Q: What does GGA-PBEsol give for CdAs₂O₆ (cadmium metaarsenate) in No. 162 ([0001] axis strained uniaxially by +1.5%)?
A: The frequency of the lowest Γ-point optical mode (negative values denote imaginary frequencies) is 126.1 1/cm, the mean phonon thermal conductivity κ_ph at a temperature of 300 K is 9.493 W/(m·K), the 300 K lattice thermal conductivity (LTC) transverse to the c axis is 11.83 W/(m·K), the lattice contribution to the c-axis thermal conductivity at 300 K is 4.814 W/(m·K) and the κ_l,avg (300 K, no isotope scattering) is 9.617 W/(m·K).

Task: estimate the GGA-PBEsol result for MgHgS₂ in No. 115.
Answer: frequency of the lowest Γ-point optical mode (negative values denote imaginary frequencies) 52.90 1/cm